| crystal | symmetry | method | result |
|---|---|---|---|
| K3CeU3Se8 | R-3m | HSE06 | theoretical E_gap 0.00 eV |
| orthorhombic Sr6Au5Bi | Cmmm | r2SCAN | volume 29.0 Å3/atom |